Simulation summary

crystal & case & functional & remark & result \\
\hline
SOCl2 adsorbed on bare anatase TiO2(101) & coverage 0.86 per nm², intact & ωB97M-V//r2SCAN+rVV10 & not checked against measurements & adsorbate binding energy E_b (more negative = stronger binding) -0.89 eV \\
SiMe3(OMe) adsorbed on bare α-Al2O3(0001) & molecular adsorption, coverage 0.73 nm⁻² & RPA+rSE@PBEsol//r2SCAN+rVV10 & not checked against measurements; at best metastable, as a reacted form is lower in r2SCAN+rVV10 & adsorbate binding energy E_b (more negative = stronger binding) -1.92 eV \\
B2H6 adsorbed on hydroxylated α-cristobalite SiO2(101) with 4.9 single Si–OH groups per nm² & molecular adsorption, coverage 0.61 nm⁻² & r2SCAN+rVV10 & this method missed its lab check & adsorbate binding energy E_b (more negative = stronger binding) -0.29 eV \\
HfCl4 adsorbed on hydroxylated m-HfO2(-111), 2.3 terminal + 2.3 bridging OH nm⁻² & molecular adsorption, coverage 0.76 nm⁻² & r2SCAN+rVV10 & not checked against measurements; partly dissociated, with a bond stretched by over 18%; at best metastable, as a reacted form is lower in r2SCAN+rVV10; a bond of the surface opens & adsorbate binding energy E_b (more negative = stronger binding) -3.18 eV \\
SiF4 adsorbed on the (110) facet of Mo3Si with Si as the terminating layer & - & RPBE//rev-vdW-DF2 & the same calculation in rev-vdW-DF2 missed its lab check & adsorption energy ΔE_ads (exothermic negative) 0.10 eV; formation energy (gas-phase references: HF, SiH4, H2) -4.53 eV \\
SiMeCl3 adsorbed on Ru(0001), with a full layer of H in fcc hollows & molecular adsorption, coverage 0.99 nm⁻² & r2SCAN+rVV10 & not checked against measurements & adsorbate binding energy E_b (more negative = stronger binding) -0.44 eV \\
atomic O adsorbed on GaN(0001), with OH on three in four of the top Ga atoms and H2O on the rest & coverage of 0.95 nm⁻² & HSE06-D3//r2SCAN+rVV10 & not checked against measurements; the slab has an unscreened polarization field; the surface is metastable, as it has a lower form; a bond of the surface opens & adsorbate binding energy E_b (more negative = stronger binding) -1.78 eV; E_ads (vs. ½ O2) 0.93 eV \\
Si2H6* on Si-terminated tetragonal MoSi2(112) with Mo* preadsorbed at 19.4 nm⁻² & surface cell area 1.24 nm² & optB88-vdW//rev-vdW-DF2 & the same calculation in rev-vdW-DF2 missed its lab check on clean surfaces; the surface itself rearranges; the layer rearranges into a lower form than its reference; an adsorbed state may be short-lived; it may split as it lands & adsorption energy ΔE_ads (exothermic negative) -3.19 eV \\
H2S adsorbed on Si(111), with one CH3 on each top Si atom & coverage 0.87 per nm², intact & rev-vdW-DF2//r2SCAN+rVV10 & not checked against measurements & adsorbate binding energy E_b (more negative = stronger binding) -0.13 eV \\
adsorbed HCOOH on Mo(110) (cyclopentadienyl precoverage 2.3 nm⁻²) & surface cell area 1.75 nm² & rev-vdW-DF2 & this method missed its lab check on clean surfaces & adsorption energy ΔE_ads (exothermic negative) -1.61 eV \\
SiH4 adsorbed on amorphous Si3N4 with 4.3 F and 4.3 NH per nm² & coverage 0.86 per nm², intact & rev-vdW-DF2//r2SCAN+rVV10 & not checked against measurements; one small patch, and a learned potential made the glass; the surface is metastable, as it has a lower form & adsorbate binding energy E_b (more negative = stronger binding) -0.27 eV \\
NEt3 adsorbed on Si0.5Ge0.5(100)-(2×1), with one H on each dimer atom & molecular adsorption, coverage 0.82 nm⁻² & r2SCAN+rVV10 & not checked against measurements; one random arrangement of the alloy & adsorbate binding energy E_b (more negative = stronger binding) -0.41 eV \\
SiF2 on MnP-type RhSi(011), Si-terminated, in the b < a < c axis setting & - & optB88-vdW//rev-vdW-DF2 & the same calculation in rev-vdW-DF2 missed its lab check & adsorption energy ΔE_ads (exothermic negative) -2.43 eV; formation energy (gas-phase references: HF, SiH4, H2) -3.63 eV \\
NH3 adsorbed on W(110), with half a layer of O in threefold hollows (2×1) & coverage 0.88 per nm², intact & vdW-DF2 & not checked against measurements & adsorbate binding energy E_b (more negative = stronger binding) -0.87 eV \\
SiMe2(NMe2)2 adsorbed on hydroxylated rutile SnO2(110), with 4.7 terminal OH and 4.7 bridging OH per nm² & coverage 0.78 per nm², intact & r2SCAN+rVV10 in VASP & not checked against measurements; depends on the slab's thickness & adsorbate binding energy E_b (more negative = stronger binding) -0.83 eV \\
AlFI2 adsorbed on Al-terminated Al3Ti(110) & - & optB88-vdW//rev-vdW-DF2 & the same calculation in rev-vdW-DF2 missed its lab check & adsorption energy ΔE_ads (exothermic negative) -2.38 eV; ΔE_form (ref. Al(s), HF(g), HI(g), H2(g)) -5.69 eV \\
clean MgO(100) with adsorbed SiH3(NiPr2) & molecular adsorption, coverage 0.71 nm⁻² & rev-vdW-DF2//r2SCAN+rVV10 & not checked against measurements & adsorbate binding energy E_b (more negative = stronger binding) -0.74 eV \\
Si(OEt)4 adsorbed on bare TiN(100) & molecular adsorption, coverage 0.86 nm⁻² & rev-vdW-DF2 & the same calculation in r2SCAN+rVV10 missed its lab check & adsorbate binding energy E_b (more negative = stronger binding) -1.76 eV \\
adsorbed SiH2I2 on a fluorinated monoclinic ZrO2 (-111) surface carrying 18.0 F atoms per nm² & molecular adsorption, coverage 0.75 nm⁻² & rev-vdW-DF2//r2SCAN+rVV10 & not checked against measurements; the surface is metastable, as it has a lower form & adsorbate binding energy E_b (more negative = stronger binding) -0.42 eV \\
ScCp3 adsorbed on Al/Sc-terminated Al3Sc(111) & - & r2SCAN+rVV10//rev-vdW-DF2 & the same calculation in rev-vdW-DF2 missed its lab check & adsorption energy ΔE_ads (exothermic negative) -1.48 eV; formation energy referenced to solid Sc and gas-phase CH4 and H2 15.15 eV \\
CH3F* on Cu(111) & - & RPBE//rev-vdW-DF2 & the same calculation in rev-vdW-DF2 missed its lab check & adsorption energy ΔE_ads (exothermic negative) 0.12 eV; formation energy (gas-phase references: CH4, HF, H2) 1.33 eV \\
Cl2 on clean amorphous InGaZnO4 & molecular adsorption, coverage 0.86 nm⁻² & rev-vdW-DF2//r2SCAN+rVV10 & not checked against measurements; partly dissociated, with a bond stretched by over 18%; one small patch, and a learned potential made the glass; at best metastable, as a reacted form is lower in r2SCAN+rVV10 & adsorbate binding energy E_b (more negative = stronger binding) -0.89 eV \\
Ti(NMe2)4 adsorbed on bare cubic TaN(100), distorted & molecular adsorption, coverage 0.65 nm⁻² & vdW-DF2 & the same calculation in r2SCAN+rVV10 missed its lab check; partly dissociated, with a bond stretched by over 18%; the thin slab distorts; the surface is metastable, as it has a lower form & adsorbate binding energy E_b (more negative = stronger binding) -2.68 eV \\